Calculations on BIr2LaZn2 (space group P4/mmm) with MACE-MPA-0 (machine-learned potential) yield a lowest ω_opt(Γ) (< 0 if imaginary) of 80.05 cm⁻¹.